First-principles data

trigonal GaIn2TeSe2 (No. 156) by rVV10 -> G_Hill 14.18 GPa, Young's modulus E in the Hill approximation 36.33 GPa, elastic stiffness c11 61.37 GPa, elastic stiffness c12 19.62 GPa, elastic stiffness c13 14.68 GPa, elastic stiffness c33 37.20 GPa
Mg5PdZn (P4/mmm) by PET-OMat-S (machine-learned potential) -> G_Hill 24.67 GPa, Young's modulus E in the Hill approximation 63.42 GPa, elastic stiffness c11 87.41 GPa, elastic stiffness c12 20.47 GPa, elastic stiffness c13 41.40 GPa, elastic stiffness c33 62.44 GPa
HfNb3V2N6 (P3m1) by PET-OMAD-S (machine-learned potential) -> G_Hill 158.6 GPa, Young's modulus E in the Hill approximation 403.2 GPa, elastic stiffness c11 509.4 GPa, elastic stiffness c12 182.6 GPa, elastic stiffness c13 176.6 GPa, elastic stiffness c33 551.6 GPa
Pt3Pd6Tl2Cd (C2/m) by MACE-MPA-0 (machine-learned potential) -> G_Hill 41.25 GPa, Young's modulus E in the Hill approximation 112.2 GPa, maximum zone-centre phonon frequency ω_max of the modelled cell 171.5 cm-1, Hill-averaged Poisson ratio 0.360, longitudinal sound velocity vl (polycrystalline) 3.659 km/s, transverse acoustic velocity vT in polycrystalline form 1.709 km/s
orthorhombic SnCuSb2 (No. 65) by PET-MAD-S 1.6 (machine-learned potential) -> G_Hill 17.32 GPa, Young's modulus E in the Hill approximation 47.67 GPa, Hill-averaged Poisson ratio 0.376, longitudinal sound velocity vl (polycrystalline) 3.442 km/s, transverse acoustic velocity vT in polycrystalline form 1.536 km/s, ΘD (elastic) 178.7 K
tetragonal ZrHfN2O (No. 107) by r²SCAN -> G_Hill 43.03 GPa, Young's modulus E in the Hill approximation 118.8 GPa, elastic stiffness c11 203.6 GPa, elastic stiffness c12 141.6 GPa, elastic stiffness c13 131.6 GPa
tetragonal W3Ta4 (No. 139) by EAM (force field) -> G_Hill 96.66 GPa, Young's modulus E in the Hill approximation 254.7 GPa, elastic stiffness c11 331.2 GPa, elastic stiffness c12 182.1 GPa, elastic stiffness c13 182.3 GPa, elastic stiffness c33 338.1 GPa
monoclinic InZnF5 (No. 15) by PET-MAD-S 1.6 (machine-learned potential) -> G_Hill 34.56 GPa, Young's modulus E in the Hill approximation 92.95 GPa, Hill-averaged Poisson ratio 0.345, longitudinal sound velocity vl (polycrystalline) 5.479 km/s, transverse acoustic velocity vT in polycrystalline form 2.667 km/s, ΘD (elastic) 375.3 K
Cd3Zn2Se2Te3 (R3m) by PBEsol -> G_Hill 17.12 GPa, Young's modulus E in the Hill approximation 45.84 GPa, elastic stiffness c11 72.41 GPa, elastic stiffness c12 34.43 GPa, elastic stiffness c13 32.30 GPa, elastic stiffness c33 84.80 GPa
rhombohedral Sr4N2HI (No. 166) by PET-OMat-S (machine-learned potential) -> G_Hill 27.00 GPa, Young's modulus E in the Hill approximation 65.19 GPa, elastic stiffness c11 85.20 GPa, elastic stiffness c12 24.27 GPa, elastic stiffness c13 14.48 GPa, elastic stiffness c33 63.10 GPa
cubic Sn2Sc6N (No. 225) by SevenNet-0 (machine-learned potential) -> G_Hill 13.12 GPa, Young's modulus E in the Hill approximation 37.40 GPa, elastic stiffness c11 90.41 GPa, elastic stiffness c12 79.70 GPa, elastic stiffness c44 23.54 GPa, Hill-averaged Poisson ratio 0.425
rhombohedral AgBa2P (No. 160) by PET-OMat-S (machine-learned potential) -> G_Hill 12.20 GPa, Young's modulus E in the Hill approximation 30.76 GPa, elastic stiffness c11 40.39 GPa, elastic stiffness c12 17.55 GPa, elastic stiffness c13 9.82 GPa, elastic stiffness c33 38.77 GPa
Sr2Ca4TeSe4S (C2) by PET-MAD-S 1.6 (machine-learned potential) -> G_Hill 31.60 GPa, Young's modulus E in the Hill approximation 77.66 GPa, maximum zone-centre phonon frequency ω_max of the modelled cell 230.6 cm-1, energy of mixing ΔE_mix (reference states: Sr2Ca4TeSe5 and Sr2Ca4TeS5, both in space group C2) 2.008 meV/atom, Hill-averaged Poisson ratio 0.229, longitudinal sound velocity vl (polycrystalline) 4.750 km/s
rhombohedral Ga2NAs (No. 160) by PET-OMAD-S (machine-learned potential) -> G_Hill 38.55 GPa, Young's modulus E in the Hill approximation 101.8 GPa, elastic stiffness c11 135.3 GPa, elastic stiffness c12 72.78 GPa, elastic stiffness c13 59.95 GPa, elastic stiffness c33 205.4 GPa
tetragonal PbSn8Ge (No. 83) by MACE-MPA-0 (machine-learned potential) (remark: doubtful: it relaxed to a cell whose proportions differ from the given one's by over 8%) -> G_Hill 4.99 GPa, Young's modulus E in the Hill approximation 14.49 GPa, maximum zone-centre phonon frequency ω_max of the modelled cell 100.7 cm-1, Hill-averaged Poisson ratio 0.452, longitudinal sound velocity vl (polycrystalline) 2.767 km/s, transverse acoustic velocity vT in polycrystalline form 0.816 km/s
hexagonal AgSrAs (No. 194) by r²SCAN -> G_Hill 35.08 GPa, Young's modulus E in the Hill approximation 86.90 GPa, elastic stiffness c11 130.8 GPa, elastic stiffness c12 47.25 GPa, elastic stiffness c13 25.00 GPa, elastic stiffness c33 71.89 GPa
tetragonal NiPd2CoFe2 (No. 99) by EAM (force field) -> G_Hill 55.02 GPa, Young's modulus E in the Hill approximation 148.9 GPa, elastic stiffness c11 246.3 GPa, elastic stiffness c12 105.3 GPa, elastic stiffness c13 156.7 GPa, elastic stiffness c33 193.2 GPa
trigonal Sn3Ge2Si (No. 156) by GFN1-xTB (tight binding) -> G_Hill 21.75 GPa, Young's modulus E in the Hill approximation 58.76 GPa, elastic stiffness c11 99.28 GPa, elastic stiffness c12 51.90 GPa, elastic stiffness c13 47.19 GPa, elastic stiffness c33 100.7 GPa
NiCu2Al (I4/mmm) by EAM (force field) (remark: doubtful: it relaxed to a cell whose proportions differ from the given one's by over 8%) -> G_Hill 21.88 GPa, Young's modulus E in the Hill approximation 59.82 GPa, elastic stiffness c11 87.97 GPa, elastic stiffness c12 58.97 GPa, elastic stiffness c13 75.43 GPa, elastic stiffness c33 96.34 GPa
tetragonal AlY2LaN (No. 123) by PET-OMAD-S (machine-learned potential) -> G_Hill 48.74 GPa, Young's modulus E in the Hill approximation 120.9 GPa, maximum zone-centre phonon frequency ω_max of the modelled cell 352.6 cm-1, Hill-averaged Poisson ratio 0.240, longitudinal sound velocity vl (polycrystalline) 5.229 km/s, transverse acoustic velocity vT in polycrystalline form 3.059 km/s
rhombohedral ZnCuIrEu (No. 160) by MACE-MPA-0 (machine-learned potential) -> G_Hill 31.04 GPa, Young's modulus E in the Hill approximation 81.04 GPa, elastic stiffness c11 146.2 GPa, elastic stiffness c12 69.60 GPa, elastic stiffness c13 27.49 GPa, elastic stiffness c33 105.2 GPa
trigonal Ga8N5P3 (No. 156) by PET-OMat-S (machine-learned potential) -> G_Hill 63.55 GPa, Young's modulus E in the Hill approximation 159.8 GPa, elastic stiffness c11 185.5 GPa, elastic stiffness c12 59.82 GPa, elastic stiffness c13 65.14 GPa, elastic stiffness c33 242.8 GPa
trigonal AlGa2P2As (No. 156) by PET-MAD-S 1.6 (machine-learned potential) -> G_Hill 45.30 GPa, Young's modulus E in the Hill approximation 112.9 GPa, elastic stiffness c11 143.2 GPa, elastic stiffness c12 43.66 GPa, elastic stiffness c13 34.70 GPa, elastic stiffness c33 154.4 GPa
cubic RuYRbH6 (No. 216) by MACE-MPA-0 (machine-learned potential) (remark: doubtful: the cell is unstable against strain in DFT) -> G_Hill 8.59 GPa, Young's modulus E in the Hill approximation 24.58 GPa, elastic stiffness c11 106.1 GPa, elastic stiffness c12 35.23 GPa, elastic stiffness c44 1.36 GPa, Hill-averaged Poisson ratio 0.430
rhombohedral Ga4ZnAs4S (No. 160) by PET-OMat-S (machine-learned potential) -> G_Hill 36.89 GPa, Young's modulus E in the Hill approximation 91.93 GPa, elastic stiffness c11 115.7 GPa, elastic stiffness c12 35.72 GPa, elastic stiffness c13 28.64 GPa, elastic stiffness c33 125.7 GPa
RuAl7 (Pmmm) by PET-OMAD-S (machine-learned potential) -> G_Hill 45.20 GPa, Young's modulus E in the Hill approximation 118.3 GPa, Hill-averaged Poisson ratio 0.308, longitudinal sound velocity vl (polycrystalline) 6.424 km/s, transverse acoustic velocity vT in polycrystalline form 3.382 km/s, ΘD (elastic) 454.2 K
trigonal MoTiN2 (No. 149) by PET-OMat-S (machine-learned potential) -> G_Hill 181.9 GPa, Young's modulus E in the Hill approximation 453.6 GPa, elastic stiffness c11 470.8 GPa, elastic stiffness c12 164.9 GPa, elastic stiffness c13 200.4 GPa, elastic stiffness c33 656.7 GPa
TiMo3C2N2 (P-3m1) by MACE-MPA-0 (machine-learned potential) -> G_Hill 112.7 GPa, Young's modulus E in the Hill approximation 304.2 GPa, elastic stiffness c11 499.5 GPa, elastic stiffness c12 214.7 GPa, elastic stiffness c13 253.4 GPa, elastic stiffness c33 613.0 GPa
tetragonal ZnZr2Sc (No. 119) by PET-OMAD-S (machine-learned potential) (remark: doubtful: the cell is unstable against strain in DFT) -> G_Hill 38.01 GPa, Young's modulus E in the Hill approximation 98.04 GPa, elastic stiffness c11 107.7 GPa, elastic stiffness c12 77.46 GPa, elastic stiffness c13 49.30 GPa, elastic stiffness c33 132.2 GPa
Ag4Ge2S2Te3Se (P1) by PET-OMat-S (machine-learned potential) -> G_Hill 11.88 GPa, Young's modulus E in the Hill approximation 32.48 GPa, Hill-averaged Poisson ratio 0.366, longitudinal sound velocity vl (polycrystalline) 3.203 km/s, transverse acoustic velocity vT in polycrystalline form 1.471 km/s, ΘD (elastic) 162.9 K
AuAl3P4 (P3m1) by PET-OMat-S (machine-learned potential) -> G_Hill 30.32 GPa, Young's modulus E in the Hill approximation 80.85 GPa, elastic stiffness c11 129.2 GPa, elastic stiffness c12 62.29 GPa, elastic stiffness c13 47.63 GPa, elastic stiffness c33 154.1 GPa
trigonal AlGa2NP2 (No. 156) by PBEsol -> G_Hill 48.41 GPa, Young's modulus E in the Hill approximation 124.8 GPa, elastic stiffness c11 157.9 GPa, elastic stiffness c12 68.38 GPa, elastic stiffness c13 55.44 GPa, elastic stiffness c33 216.3 GPa